First-principles data

compound & system & theory & remark & thermochemical threshold at 0 K [eV] \\
\hline
gas-phase dissociative ionization e⁻ + SnMeF2 → SnMeF⁺ + F + 2 e⁻ & - & CCSD(T)//ωB97X-D3(BJ) & not checked against measurements & 12.28 \\
the gas-phase dissociative ionization e⁻ + HfCl3(StBu) → HfCl3⁺ + StBu + 2 e⁻ & - & ωB97M-V//ωB97X-D3(BJ) & not checked against measurements & 11.73 \\
reaction Ru(CO)$_{3}$(N$_{2}$)(g) + e⁻ → Ru(CO)$_{3}$⁺(g) + N$_{2}$(g) + 2e⁻ & - & CCSD(T)//ωB97X-D3(BJ) & not checked against measurements; some of this molecule's thresholds have a large triples correction & 8.41 \\
gas-phase dissociative electron attachment e⁻ + tBu-dad → (CH3)3CNCHCHNC(CH2)(CH3)2 + H⁻ & parent molecule: 1,4-di-tert-butyl-1,4-diazabutadiene & PBE0-D3(BJ)//ωB97X-D3(BJ) & not checked against measurements & 3.60 \\
electron-induced loss of a singly charged fluorine cation from gas-phase TaF$_{3}$(NH$_{2}$) leaving neutral TaF$_{2}$(NH$_{2}$) and 2 free electrons & - & ωB97M-V//ωB97X-D3(BJ) & not checked against measurements & 23.16 \\
gas-phase dissociative electron attachment e⁻ + ZnH(OSiMe3) → Zn(OSiMe3) + H⁻ & - & ωB97M-V//ωB97X-D3(BJ) & not checked against measurements & 2.77 \\
gas-phase dissociative electron attachment e⁻ + HiPr-fmd → (CH3)2CHNCHNH + iPr⁻ & parent molecule: N,N'-diisopropylformamidine & r2SCAN-D4//ωB97X-D3(BJ) & not checked against measurements & 3.47 \\
gas-phase dissociative electron attachment e⁻ + ZnMe2 → ZnMe + CH3⁻ & - & ωB97M-V//ωB97X-D3(BJ) & not checked against measurements & 3.13 \\
the gas-phase dissociative ionization e⁻ + LaCl2(SMe) → LaCl2 + SMe⁺ + 2 e⁻ & - & CCSD(T)//ωB97X-D3(BJ) & not checked against measurements & 12.96 \\
gas-phase dissociative ionization e⁻ + SnHMe2 → SnMe2 + H⁺ + 2 e⁻ & - & ωB97M-V//ωB97X-D3(BJ) & not checked against measurements & 15.40 \\
reaction PF$_{2}$Cl(g) + e⁻ → PFCl(g) + F⁻(g) & - & CCSD(T)//ωB97X-D3(BJ) & not checked against measurements & 1.97 \\
ion-pair process e⁻ + WOCl$_{4}$(AsH$_{3}$) → [WOCl$_{4}$]⁻ + [AsH$_{3}$]⁺ + e⁻ (gas phase) & - & B2GP-PLYP-D3(BJ)//ωB97X-D3(BJ) & not checked against measurements & 6.66 \\
gas-phase ion-pair formation e⁻ + SiCpF → SiCp⁺ + F⁻ + e⁻ & - & r2SCAN-D4//ωB97X-D3(BJ) & not checked against measurements & 8.01 \\
the gas-phase ion-pair formation e⁻ + SnMe4 → SnMe3⁺ + CH3⁻ + e⁻ & - & PBE0-D3(BJ)//ωB97X-D3(BJ) & not checked against measurements & 9.26 \\
electron-induced loss of a singly charged hydrogen cation from gas-phase Ru(O)H leaving neutral RuO and 2 free electrons & - & B2GP-PLYP-D3(BJ)//ωB97X-D3(BJ) & not checked against measurements & 16.26 \\
gas-phase dissociative electron attachment e⁻ + BH2(NEt2) → BH2 + NEt2⁻ & - & B2GP-PLYP-D3(BJ)//ωB97X-D3(BJ) & not checked against measurements & 4.87 \\
gas-phase dissociative electron attachment e⁻ + RhMeCl2 → RhMeCl⁻ + Cl & - & ωB97M-V//ωB97X-D3(BJ) & not checked against measurements; a ground state's spin is unsure & 0.72 \\
the gas-phase dissociative electron attachment e⁻ + HfOBr2 → HfOBr⁻ + Br & - & CCSD(T)//ωB97X-D3(BJ) & not checked against measurements & 2.16 \\
gas-phase dissociative ionization e⁻ + Me2S → CH3SCH2 + H⁺ + 2 e⁻ & parent molecule: dimethyl sulfide & r2SCAN-D4//ωB97X-D3(BJ) & not checked against measurements & 17.34 \\
gas-phase dissociative electron attachment e⁻ + SiEt3 → SiEt2⁻ + C2H5 & - & r2SCAN-D4//ωB97X-D3(BJ) & not checked against measurements & 1.81 \\
gas-phase dissociative electron attachment e⁻ + Mo(NtBu)Br → MoBr⁻ + NtBu & - & r2SCAN-D4//ωB97X-D3(BJ) & not checked against measurements & 3.22 \\
electron-induced loss of a singly charged iodine cation from gas-phase CHI$_{2}$ leaving neutral CHI and 2 free electrons & - & ωB97M-V//ωB97X-D3(BJ) & not checked against measurements; a ground state's spin is unsure & 12.73 \\
electron ionization of gaseous SnH$_{2}$(C$_{2}$H$_{4}$) with neutral loss of SnH$_{2}$ to leave C$_{2}$H$_{4}$⁺ and 2 free electrons & - & ωB97M-V//ωB97X-D3(BJ) & not checked against measurements & 10.75 \\
gas-phase dissociative electron attachment e⁻ + TiCp(OH)2 → Ti(OH)2 + Cp⁻ & - & PBE0-D3(BJ)//ωB97X-D3(BJ) & not checked against measurements & 2.24 \\